AlAs (aluminum arsenide) (F-43m), As primary knock-on atom (PKA), struck atom bonded to 4 Al, 18.8 eV transferred, single event, 144 atoms per cell, 0 K, initial momentum along [0.32 -0.48 1], 26° off the direction to a bonded atom, Al lying 2.2 Å downrange at a lateral offset of 1.1 Å | r2SCAN molecular dynamics | ΔE<sub>pot</sub> at 59.64 fs (relative to the pristine crystal) 10.86 eV | ΔE<sub>pot</sub> at 90.49 fs (relative to the pristine crystal) 14.10 eV | ΔE<sub>pot</sub> at 134.32 fs (relative to the pristine crystal) 15.35 eV | ΔE<sub>pot</sub> at 202.5 fs (relative to the pristine crystal) 15.20 eV | ΔE<sub>pot</sub> at 299.89 fs (relative to the pristine crystal) 13.59 eV | ΔE<sub>pot</sub> at 450.99 fs (relative to the pristine crystal) 9.41 eV